crystal, space group, system, theory, remark, result
Zn at the fcc Cu Σ13 (320)[001] symmetric tilt boundary, -, areal solute density 1/0.69 nm⁻², r2SCAN meta-GGA, only its sign was checked against measurements, Rice-Wang change in the work of separation per solute atom (negative if embrittling) (solute left where the cleavage finds it) -0.13 eV; change in the work of separation per area (solute left where the cleavage finds it) -0.03 J/m²
amorphous Si2N2O network, -, "reaction Si-O + HF → Si-F + H-O of one molecule with one Si-O bond, one representative site, d(Si–O) = 1.64 Å, ∠Si–O–Si = 114°, attacked Si bound to 1 O + 3 N, leaving O to 2 Si", r2SCAN on r2SCAN+rVV10 geometries, "barely checked against measurements; a learned potential made the glass; probably about 0.2 eV too low, to judge by coupled cluster on molecules; the attacked bond doesn't fully break", transition-state energy (relative to the free gas and the empty glass) 1.94 eV; activation barrier (from the molecule's lowest state beside the bond) 1.85 eV
molybdenite (MoS2), #194, point defect In(Mo), G0W0 from r2SCAN + r2SCAN+rVV10 relaxation energies, a lower state may be missing; not converged with the cell's size; not checked against measurements, transition level above valence band (-1/-2) 0.93 eV
monoclinic HfO2, #14, "point defect Au(Hf), total spin moment of 0 μB in the -3 charge state and 1 μB in the -4 charge state", r2SCAN meta-GGA, "it has rearranged away from the named sites; one charge is never the lowest (negative U); such barriers missed their lab check, and real ones can be far lower", classical capture barrier from the configuration-coordinate curves (electron capture at charge -3) 0.45 eV